DFT results

YNi3AlB [P6/mmm], neutral Ni on the B site, 36 atoms per supercell, pure elements as reference
functional: r2SCAN
E_form: 2.32 eV

ordered SnS1.5Se0.5 [P3m1], Sb atom occupying a Sn lattice site (next to 6 S), 1 out of 8
functional: rev-vdW-DF2
substitutional energy: 0.91 eV

CuHgF5 [P-1], neutral F vacancy (next to 2 Cu), supercell of 28 atoms
functional: PBEsol
average outward movement of the atoms coordinating the defect site: -0.092 Å
greatest distance moved by any host atom: 0.432 Å

TaNbVW [F-43m]
functional: PET-OMat-S (machine-learned potential)
speed of sound (longitudinal, polycrystalline): 4.350 km s⁻¹
v_t (polycrystal): 1.634 km s⁻¹
Debye characteristic temperature from elastic data: 216.5 K

BaAlP2O8 [P-3m1]
functional: PBEsol
calculated bandgap: 0.00 eV

YAlO3 [Pnma], (001) surface, 7.7 Å film
functional: PBEsol
E_vac − E_VBM: 6.33 eV

Hf5W [Cmmm]
functional: PBEsol
formation enthalpy: 0.08 eV atom⁻¹

Y3Ge2 [P4/mbm], (100) facet, 3.8 Å thick
functional: r2SCAN
E_surf: 1.45 J/m2

Hf3Nb3TiC7 [Cm], neutral C vacancy (site 4 of 7), 42-atom cell, from the pure elements
functional: PET-OMAD-S (machine-learned potential)
E_form: 0.94 eV

Ba2Sr2Zn3F14 [P3]
functional: PBEsol
remark: doubtful
hole effective mass m_h* harmonically averaged over directions: 7.779 m₀

La3SnO [R-3m], N substituting for O, 1 in 7
functional: HSE03
density of states N(E) averaged over approximately E_F ± 0.4 eV: 0.745 states/eV per atom

ZrPtSe4 [C2/m], neutral Li interstitial defect, 36 atoms per supercell, pure elements as reference
functional: HSE06+D3(BJ)
remark: doubtful: it includes the strain energy of another functional's geometry
E_form: -1.50 eV